First-principles data

Within r²SCAN+rVV10, C8H3ClN4S4 (space group P21/c) is found to have a chlorine electric field gradient (Vzz) of 35.8 ×10²¹ V/m², a ηQ(Cl) of 0.20, a Cl quadrupolar coupling constant CQ (absolute value) of 70.7 MHz and a highest zero-field quadrupole resonance frequency of the Cl nuclei of 35.6 MHz.

Within r²SCAN, Sc2ZrAu2 (space group P4/mbm) is found to have an absorption cross section per unit volume of a small sphere in water from 400 to 700 nm of 23 μm²/μm³ and an absorption cross section per unit volume of a small sphere in water from 700 to 1350 nm of 4.2 μm²/μm³.

Within r²SCAN, ErPdCu4 (space group F-43m) is found to have a lightness in the CIE L*a*b* color space of 76, a CIELAB red-green coordinate a* of 4, a b* of -6 and a CIELAB chroma C* of 7.

Within r²SCAN, HfCrCo (space group Imma) is found to have a (ρλ)_max (worst transport axis) of 14.8 ×10⁻¹⁶ Ω m².

Within r²SCAN+rVV10, KHgOCl (space group Pmma) is found to have a mean Bader effective charge QB of K of 0.86 e, a mean Bader effective charge QB of Hg of 0.92 e, a mean Bader effective charge QB of O of -0.99 e and a mean Bader effective charge QB of Cl of -0.78 e.

TiNb2S4 (space group C2/m) was studied in r²SCAN, where its formation enthalpy equals -1.41 eV/atom.

AgPd2Te4 (space group P2/m) was studied in r²SCAN+rVV10, where its n(Ag 4d) per atom summed over filled states equals 9.8, its EF-referenced center of mass of the occupied Ag 4d partial DOS equals -4.55 eV, its n(Pd 4d) per atom summed over filled states equals 9.2, its EF-referenced center of mass of the occupied Pd 4d partial DOS equals -3.49 eV, its n(Te 5s) per atom summed over filled states equals 1.9 and its EF-referenced center of mass of the occupied Te 5s partial DOS equals -11.72 eV.

praseodymium stannate (space group Fd-3m) was studied in r²SCAN shifted to the HSE06 gap, where its photon energy hν at the 10 per micron onset of direct absorption equals 5.69 eV, its α_dir(589 nm) equals 0.00 per μm and its ideal solar cell efficiency for a 0.5 μm thick absorber with direct absorption only equals 0.0 %.